Calculated properties

Task: estimate the RPA@r2SCAN result for KAuICl (Cm) (remark: doubtful: it includes the strain energy of another functional's geometry).
Answer: energy of mixing from KAuCl2 and KAuI2 in the R-3m structure 1.696 meV/atom